Simulation summary

Compound, Space group, System, Method, Remark, Ionisation energy [eV]
ScPO4 (scandium phosphate), I-4, "(100) surface, 11.4 Å thin film", PBE0, -, 8.09
Zn2STe, R3m, "(11-20) surface, 6.2 Å film", DFT-PBE, -, 5.55
CdI2-type tin diselenide, -, "freestanding sheet, layer number N = 1", PBEsol+D3, -, 6.11
KRbGeF6, P3m1, "(11-20) surface, 5.9 Å thin film", DFT-PBE, -, 7.51
ZrO2, -, "(001) film, about 8 Å thick, with Hf for the outermost Zr", DFT-r2SCAN, -, 5.57
CdZn3Cl8, R-3m, "freestanding sheet, 2-layer", HSE06@PBE, -, 8.74
HInO2, Pmn21, "(100) surface, 10.0 Å film", LAK, -, 6.75
GaInSSe, -, "Pb_In in a sheet, substitution level 1/9", DFT-HSE06, "doubtful: the step to a band edge, which was taken from another method's bands, may not hold here", 4.68